* BN [F-43m], vacancy of B, charge 0, spin 3/2, about Td symmetry, nucleus: B with 4 N at 1.56 Å, 3.85 Å from the atom with the most spin, mean of 12 alike: DD-PBE0 on HSE06 geometries isotropic hyperfine parameter a for ¹¹B 0.43 MHz, b(¹¹B) (A∥ = a + 2b) 0.29 MHz, ¹¹B quadrupolar coupling constant CQ -0.03 MHz, spin-up minus spin-down electron count in the atom's Voronoi cell 0.004 electrons